DFT results

hexagonal GaInSSe (No. 186), +0.75% shear strain between [1-100] and [0001] | HISS | theoretical Eg (direct) 2.013 eV
tetragonal Fe2YGeSi (No. 107), +0.75% biaxial strain in the (001) plane | MACE-MPA-0 (machine-learned potential) | strain-induced change in total energy 0.669 meV/atom | avg. in-plane stress (+ = tension) 0.935 GPa
orthorhombic AlZrHf2C4 (No. 47) | r2SCAN | θD from the mean sound velocity 557.8 K
trigonal WGaBiO6 (No. 149) | r2SCAN | mean clamped-ion dielectric constant 5.838 | long-wavelength index of refraction (isotropic average) 2.416 | ne − no 0.034
monoclinic Al3InN3Sb (No. 6), on the lattice of InAl3N3As | HSE06 (remark: without LO-TO splitting) | maximum zone-center phonon frequency (no LO-TO splitting) 789 cm^-1
cubic ZnBa2SbO6 (No. 225) | vdW-DF2 | ΔHf -2.21 eV atom⁻¹
Ir, +0.8% biaxial strain in the (111) plane | LDA | ab-plane ρ × λ 3.700 10⁻¹⁶ Ω m² | bulk resistivity × MFP, c direction 3.780 10⁻¹⁶ Ω m² | strain-induced change in total energy 4.734 meV/atom | avg. in-plane stress (+ = tension) 6.328 GPa
hexagonal Al6Zn2Rh (No. 189) | PBEsol | isotropic shear modulus μ (Hill approximation) 37.77 GPa | Young's modulus (Voigt–Reuss–Hill average) 100.1 GPa | single-crystal elastic constant C11 198.6 GPa | single-crystal elastic constant C12 72.98 GPa | single-crystal elastic constant C13 71.32 GPa | single-crystal elastic constant C33 93.41 GPa
rhombohedral ZnBeTe2 (No. 160) | DD-RSH-CAM | theoretical band gap 2.84 eV
RbScGeCl6 (P312), -0.75% biaxial strain in the (10-10) plane | PBEsol | strain-induced change in total energy 0.198 meV/atom | avg. in-plane stress (+ = tension) -0.138 GPa
V2Al (Cmcm), +1% biaxial strain in the (010) plane | r2SCAN | theoretical band gap 0.00 eV
monoclinic HfCu2Ba2S5 (No. 12) | r2SCAN | ΔHf -1.68 eV atom⁻¹
monoclinic SnPb2MgSeS3 (No. 6) | BLYP (remark: doubtful: this method may have relaxed the cell to another structure than the given one) | atomic volume 27.6 Å³/atom
Ti3RuRh2 (P4/mmm) | r2SCAN | electronic DOS in a window of about ±0.2 eV centered on the Fermi energy 0.935 states/eV per atom
hexagonal Au2Ta (No. 191) | HSE06 | θD from the mean sound velocity 251.7 K
Cd2Zn3S4Se (Imm2) | PET-OMat-S (machine-learned potential) | lowest zone-center optical phonon frequency (negative if imaginary) 44.03 cm^-1 | lattice thermal conductivity (κxx + κyy + κzz)/3 at room temperature 8.044 W/m-K | direction-averaged lattice contribution to the thermal conductivity at room temperature with every element isotopically pure 8.296 W/m-K